Compound  Symmetry  Theory  Magnetic ordering temperature in the mean-field approximation [K]  Curie–Weiss θ [K]
Rb₃Fe₂Cl₈  C2/m, monoclinic  r2SCAN  15  -9.8
BaMnO₂Br  Cmcm, orthorhombic  r2SCAN  213  -227